Crystal, Space group, Functional, Result
BaLaAgSeS2, Cmcm, r²SCAN+rVV10, electron effective mass along a 0.54 m_e; electron effective mass along c 1.2 m_e; me* along b 1.5 m_e
K₃Ce(PO₄)₂, "P2₁/m, monoclinic", r²SCAN+U, E_form -2.90 eV/atom
LaRuZn2, Pnma, r2SCAN meta-GGA, C11 122 GPa; C12 76.9 GPa; C13 70.7 GPa; C22 122 GPa; C23 67.1 GPa; C33 103 GPa
Ca₃In₁₂Sn, "P4/mmm, tetragonal", r2SCAN meta-GGA, mean Bader atomic volume of calcium 14.7 Å^3; mean Bader atomic volume of indium 28.7 Å^3; mean Bader atomic volume of tin 27.9 Å^3
KPu₂Cl₆, "P-31m, trigonal", r²SCAN+U, size of the spin moment per plutonium atom with spin-orbit interaction included 4.96 Bohr magnetons; net μ_spin (SOC) 10.72 μB per formula unit
Cs₂Ag₂MnBr₆, "R-3m, rhombohedral", r²SCAN+U+rVV10, separation of the two highest valence bands in the VBM spin channel 0.10 eV
NiTiVS4, Cm, r2SCAN meta-GGA, "number of 3d electrons per nickel atom in filled states 8.5; nickel 3d band centre (filled states only, valence band top at zero) -2.82 eV; number of 3d electrons per titanium atom in filled states 2.7; titanium 3d band centre (filled states only, valence band top at zero) -3.22 eV; number of 3d electrons per vanadium atom in filled states 3.8; vanadium 3d band centre (filled states only, valence band top at zero) -1.92 eV"
V₅Zn, "Cmmm, orthorhombic", r2SCAN meta-GGA, largest sphere-integrated spin magnetisation 1.58 Bohr magnetons
Pd₂Ag₃Au₆, "C2/m, monoclinic", r2SCAN meta-GGA, ρλ product along the least favorable axis 13.4 ×10⁻¹⁶ Ω m²
RhPd₁₄In, "Amm2, orthorhombic", r2SCAN meta-GGA, magnetic moment at the Rh site 1.04 Bohr magnetons
YMnCrO₅, "P2₁/c, monoclinic", r²SCAN+U, m*_DOS (electrons) 6.1 m_e; Nc at 300 K 3.8e+20 cm^-3; separation between the lowest conduction band and the next one of the same spin 0.00 eV; opposite-spin CB edge relative to the overall CB minimum 2.13 eV; hole effective mass mh* 2.7 m_e; hole DOS effective mass 3.8 m_e
Ca₂Sc₃Sn₄, "P2₁/c, monoclinic", r2SCAN meta-GGA, calculated bandgap 0.00 eV
potassium Kurrol's salt (KPO3), P21/c, r2SCAN meta-GGA, C46 3.2 GPa
Na₂MnSn₂S₆, "C2/m, monoclinic", r2SCAN meta-GGA, average spin moment per Mn atom including induced moments 5 Bohr magnetons
SrYAgBr6, P-31c, r²SCAN+rVV10, energy above hull (E_hull) 32 meV per atom; E_coh per atom 3.86 eV/atom; density 4.33 g/cc
NaBaZr2F11, I41/a, r2SCAN meta-GGA, mean Bader atomic volume of sodium 8.7 Å^3; mean Bader atomic volume of barium 23.6 Å^3; mean Bader atomic volume of zirconium 9.3 Å^3; mean Bader atomic volume of fluorine 13.5 Å^3
CsKIrF₆, "P312, trigonal", r2SCAN meta-GGA, principal EFG component Vzz at the Cs site -2.73 ×10²¹ V/m²; asymmetry parameter of the electric field gradient at Cs 0.00; magnitude of e²qQ/h at the Cs site 0.226 MHz; highest nuclear quadrupole resonance frequency of cesium 0.049 MHz; principal EFG component Vzz at the K site 2.46 ×10²¹ V/m²; asymmetry parameter of the electric field gradient at K 0.00
C₁₀H₁₂N₂, "Cc, monoclinic", r²SCAN+rVV10, mean Bader atomic volume of carbon 10.0 Å^3; mean Bader atomic volume of hydrogen 6.1 Å^3; mean Bader atomic volume of nitrogen 14.7 Å^3
SrAg2Te2, C2/c, r²SCAN+rVV10, principal EFG component Vzz at the Ag site 11.5 ×10²¹ V/m²; asymmetry parameter of the electric field gradient at Ag 0.58; principal EFG component Vzz at the Sr site -0.87 ×10²¹ V/m²; asymmetry parameter of the electric field gradient at Sr 0.19; magnitude of e²qQ/h at the Sr site 6.41 MHz; highest nuclear quadrupole resonance frequency of strontium 1.06 MHz
Cs₃Y₂PaS₆, "C2/m, monoclinic", r²SCAN+rVV10, number of 3p electrons per sulfur atom in filled states 4.8; band center ε_3p − EF of occupied S states -4.31 eV
C₁₄H₁₆N₂O₆Zn, "P-1, triclinic", r²SCAN + SOC, valence-band spin splitting 0.00 meV; linear spin-splitting coefficient for holes 0.00 eV Å; conduction band spin-splitting energy 0.00 meV; CB spin-splitting coefficient α 0.00 eV Å
Ti₃Rh₃Ge₂Si, "P-62m, hexagonal", r2SCAN meta-GGA, E_form -0.89 eV/atom
C₁₆H₁₁F₃O, "P-1, triclinic", r²SCAN+rVV10, volume per atom 9.6 Å³ per atom
Zr₂Rh₃Zn, "P-3m1, trigonal", r2SCAN meta-GGA, reflectivity at 450 nm 45 %; reflectivity at 550 nm 41 %; reflectivity at 633 nm 43 %; reflectivity at 650 nm 44 %
Pd7Cu4In, P-1, r2SCAN meta-GGA, E_form -0.20 eV/atom
Dy₉Sb₅O₅, "P4/n, tetragonal", r2SCAN meta-GGA, real relative permittivity (n² − k²) at 633 nm 11; imaginary part of the relative permittivity at 633 nm 4.2
Nb₈Zn, "I4/mmm, tetragonal", r2SCAN meta-GGA, number of 4d electrons per niobium atom in filled states 4.3; band center ε_4d − EF of occupied Nb states -1.78 eV; number of 3d electrons per zinc atom in filled states 9.9; band center ε_3d − EF of occupied Zn states -7.19 eV
TiTaVIr, Pmmm, r2SCAN meta-GGA, avg. Bader charge (Ti) 1.28 e; avg. Bader charge (Ta) 0.57 e; avg. Bader charge (V) 0.26 e; avg. Bader charge (Ir) -2.12 e
Cu₂NiF₆, "C2/m, monoclinic", r²SCAN+U, E_form -1.96 eV/atom
MnAl₂Se₂S₂, "C2, monoclinic", r2SCAN meta-GGA, Pugh ratio (K/G) 1.86; compressional wave velocity 4.67 km s⁻¹; shear-wave speed cs 2.61 km s⁻¹; average sound velocity 2.91 km s⁻¹; Debye temperature θD 302 K; glass limit of κ_lat 0.67 W m-1 K-1
Cu₆FeGeSe₈, "F-43m, cubic", HSE06 hybrid DFT, calculated bandgap 0.00 eV
Sr₂NiCu₃Sn₄, "P-4m2, tetragonal", r2SCAN meta-GGA, principal EFG component Vzz at the Sr site 1.23 ×10²¹ V/m²; asymmetry parameter of the electric field gradient at Sr 0.47; magnitude of e²qQ/h at the Sr site 9.09 MHz; highest nuclear quadrupole resonance frequency of strontium 1.49 MHz; principal EFG component Vzz at the Ni site -0.17 ×10²¹ V/m²; asymmetry parameter of the electric field gradient at Ni 0.00